With Boltzmann equation in the hybrid HSE06, we obtain for GaCrF6 (space group Imma) (remark: without scattering by spins) a ratio of the best direction's lattice thermal conductivity to the worst's at 300 K by the Boltzmann equation in HSE06 of 1.05, a lattice thermal conductivity in its worst direction at 300 K by the Boltzmann equation in HSE06 of 6.99 W/(m K) and a mean lattice thermal conductivity in HSE06 at 300 K of 7.2 W/(m K).

Calculations on LiVRuSi (space group P4/nmm) with Boltzmann equation in the hybrid HSE06 (remark: without scattering by electrons) yield a ratio of the best direction's lattice thermal conductivity to the worst's at 300 K by the Boltzmann equation in HSE06 of 4.88, a lattice thermal conductivity in its worst direction at 300 K by the Boltzmann equation in HSE06 of 4.46 W/(m K) and a mean lattice thermal conductivity in HSE06 at 300 K of 16.0 W/(m K).

With Boltzmann equation in the hybrid HSE06, we obtain for Sr3IrO6 (space group P21/c) (remark: without scattering by spins) a ratio of the best direction's lattice thermal conductivity to the worst's at 300 K by the Boltzmann equation in HSE06 of 1.19, a lattice thermal conductivity in its worst direction at 300 K by the Boltzmann equation in HSE06 of 1.79 W/(m K) and a mean lattice thermal conductivity in HSE06 at 300 K of 1.95 W/(m K).

With Boltzmann equation in the hybrid HSE06, we obtain for CuMg5O6 (space group C2/m) (remark: without scattering by spins) a ratio of the best direction's lattice thermal conductivity to the worst's at 300 K by the Boltzmann equation in HSE06 of 1.21, a lattice thermal conductivity in its worst direction at 300 K by the Boltzmann equation in HSE06 of 12.13 W/(m K) and a mean lattice thermal conductivity in HSE06 at 300 K of 13.79 W/(m K).

With Boltzmann equation in the hybrid HSE06, we obtain for BaSr3Ti4O12 (space group I4mm) a ratio of the best direction's lattice thermal conductivity to the worst's at 300 K by the Boltzmann equation in HSE06 of 1.62, a lattice thermal conductivity in its worst direction at 300 K by the Boltzmann equation in HSE06 of 2.96 W/(m K), a mean width of the phonons, as a share of their frequency, at 300 K by the Boltzmann equation in HSE06 of 5.92 % and a mean lattice thermal conductivity in HSE06 at 300 K of 4.2 W/(m K).

Calculations on Mg2FeNb2O8 (space group C2/c) with Boltzmann equation in the hybrid HSE06 (remark: without scattering by spins) yield a ratio of the best direction's lattice thermal conductivity to the worst's at 300 K by the Boltzmann equation in HSE06 of 1.57, a lattice thermal conductivity in its worst direction at 300 K by the Boltzmann equation in HSE06 of 3.34 W/(m K) and a mean lattice thermal conductivity in HSE06 at 300 K of 4.18 W/(m K).

With Boltzmann equation in the hybrid HSE06, we obtain for AgNi2TeO6 (space group P1) (remark: without scattering by spins, k-mesh untested) a ratio of the best direction's lattice thermal conductivity to the worst's at 300 K by the Boltzmann equation in HSE06 of 1.70, a lattice thermal conductivity in its worst direction at 300 K by the Boltzmann equation in HSE06 of 4.10 W/(m K) and a mean lattice thermal conductivity at 300 K by the Boltzmann equation in HSE06 of 5.68 W/(m K).

Calculations on TaV2O6 (space group P1) with Boltzmann equation in the hybrid HSE06 (remark: without scattering by spins) yield a ratio of the best direction's lattice thermal conductivity to the worst's at 300 K by the Boltzmann equation in HSE06 of 1.28, a lattice thermal conductivity in its worst direction at 300 K by the Boltzmann equation in HSE06 of 8.86 W/(m K) and a mean lattice thermal conductivity at 300 K by the Boltzmann equation in HSE06 of 10.21 W/(m K).

Calculations on BN (space group P63/mmc) with Boltzmann equation in the hybrid HSE06+D3 (remark: relaxed again to a c axis 18% shorter than its try's) yield a ratio of the best direction's lattice thermal conductivity to the worst's at 300 K by the Boltzmann equation in HSE06 of 62.22, a share of the lattice thermal conductivity that is tunnelling between modes at 300 K by the Boltzmann equation in HSE06 of 0.08 %, a mean width of the phonons, as a share of their frequency, at 300 K by the Boltzmann equation in HSE06 of 0.47 %, a lattice thermal conductivity in its worst direction at 300 K by the Boltzmann equation in HSE06 of 4.84 W/(m K) and a mean lattice thermal conductivity in HSE06 at 300 K of 202.4 W/(m K). Experimentally, BN (zincblende, F-43m) has a thermal conductivity of 7.6 W/(cm K) (298 K).

With Boltzmann equation in the hybrid HSE06, we obtain for Zn2HfTiN4 (space group Pc) a ratio of the best direction's lattice thermal conductivity to the worst's at 300 K by the Boltzmann equation in HSE06 of 1.16, a lattice thermal conductivity in HSE06 at 300 K in the worst direction of 5.00 W/(m K), a mean width of the phonons, as a share of their frequency, at 300 K by the Boltzmann equation in HSE06 of 3.30 % and a mean lattice thermal conductivity at 300 K by the Boltzmann equation in HSE06 of 5.49 W/(m K).

Calculations on Li6CuB4O10 (space group P-1) with Boltzmann equation in the hybrid HSE06 (remark: without scattering by spins) yield a ratio of the best direction's lattice thermal conductivity to the worst's at 300 K by the Boltzmann equation in HSE06 of 1.86, a lattice thermal conductivity in HSE06 at 300 K in the worst direction of 2.20 W/(m K) and a mean lattice thermal conductivity at 300 K by the Boltzmann equation in HSE06 of 3.27 W/(m K).

Calculations on Sr2Mn2OSe2F2 (space group I4/mmm) with Boltzmann equation in the hybrid HSE06 (remark: without scattering by spins) yield a ratio of the best direction's lattice thermal conductivity to the worst's at 300 K by the Boltzmann equation in HSE06 of 1.99, a lattice thermal conductivity in its worst direction at 300 K by the Boltzmann equation in HSE06 of 1.02 W/(m K) and a mean lattice thermal conductivity in HSE06 at 300 K of 1.7 W/(m K).

Calculations on Li2CuSb (space group Cmcm) with Boltzmann equation in the hybrid HSE06 (remark: without scattering by electrons; metallic, and in good metals electrons carry most of the heat; the lattice part leaves out scattering by electrons, so may be too high) yield a ratio of the best direction's lattice thermal conductivity to the worst's at 300 K by the Boltzmann equation in HSE06 of 2.30, a lattice thermal conductivity in its worst direction at 300 K by the Boltzmann equation in HSE06 of 1.89 W/(m K) and a mean lattice thermal conductivity at 300 K by the Boltzmann equation in HSE06 of 2.73 W/(m K).

With Boltzmann equation in the hybrid HSE06, we obtain for RbCrVO3F3 (space group P3) (remark: without scattering by spins) a ratio of the best direction's lattice thermal conductivity to the worst's at 300 K by the Boltzmann equation in HSE06 of 3.30, a lattice thermal conductivity in its worst direction at 300 K by the Boltzmann equation in HSE06 of 1.05 W/(m K) and a mean lattice thermal conductivity at 300 K by the Boltzmann equation in HSE06 of 2.65 W/(m K).

Calculations on Ba2Cu3O5 (space group Cmmm) with Boltzmann equation in the hybrid HSE06 (remark: without scattering by spins) yield a ratio of the best direction's lattice thermal conductivity to the worst's at 300 K by the Boltzmann equation in HSE06 of 2.14, a lattice thermal conductivity in its worst direction at 300 K by the Boltzmann equation in HSE06 of 3.15 W/(m K) and a mean lattice thermal conductivity in HSE06 at 300 K of 4.99 W/(m K).

Calculations on AgMg2GaS4 (space group I-42m) with Boltzmann equation in the hybrid HSE06 yield a ratio of the best direction's lattice thermal conductivity to the worst's at 300 K by the Boltzmann equation in HSE06 of 1.12, a lattice thermal conductivity in its worst direction at 300 K by the Boltzmann equation in HSE06 of 3.39 W/(m K), a mean width of the phonons, as a share of their frequency, at 300 K by the Boltzmann equation in HSE06 of 2.00 % and a mean lattice thermal conductivity in HSE06 at 300 K of 3.7 W/(m K).